First-principles data

bare Ru(0001) against SiOCH (modelled by methylated amorphous SiO2 with 2.8 Si-CH3 and 1.4 OH per nm²), initial uptake of tricarbonyl(trimethylenemethane)ruthenium after the inhibitor aniline (100 Pa; a layer with a one-molecule gap in each cell wherever it stays), at 10 Pa precursor by transition-state theory on optB88-vdW//r2SCAN+rVV10 (no better than guessing on published processes) (remark: r2SCAN+rVV10 missed its lab check on sticking probabilities; first steps on ideal surfaces, not a film's selectivity; one patch of a glass that a learned potential made; the limits are for a further step that takes 1 s or no time; the slab may have a lower form; this approach missed its lab check on selectivity; uptake on Ru(0001) may be too high; uptake on SiOCH is rough) => lower limit of log10 of the uptake-rate ratio Ru(0001)/SiOCH at 250 °C 7.5, lower limit of log10 of the uptake-rate ratio Ru(0001)/SiOCH at 350 °C 7.0, upper limit of the log10 uptake-rate ratio Ru(0001)/SiOCH at 250 °C 9.1, upper limit of the log10 uptake-rate ratio Ru(0001)/SiOCH at 350 °C 10.5